1. ordered ZnTe$_{0.25}$Se$_{0.75}$ in R3m: r2SCAN+rVV10 and r2SCAN frequency of the strongest Raman-active phonon 239 cm-1, area % of the strongest Raman peak 34, Raman scattering efficiency S of the strongest mode 67 ×10⁻⁹ per cm per sr, combined scattering efficiency of all Raman-active modes 200 ×10⁻⁹ per cm per sr, average electronic permittivity ε$_{el}$ 6.83
2. RbLi₆(BO₃)₂F in Pnma, #62: r2SCAN meta-GGA u$_{rms}$(Rb) along a at 298 K 0.139 angstrom, √⟨u_b²⟩ of Rb at 298 K 0.134 angstrom, r.m.s. amplitude of thermal vibration of Rb along the c-axis at T = 298 K 0.164 angstrom, u$_{rms}$(Li) along a at 298 K 0.110 angstrom, √⟨u_b²⟩ of Li at 298 K 0.121 angstrom, r.m.s. amplitude of thermal vibration of Li along the c-axis at T = 298 K 0.106 angstrom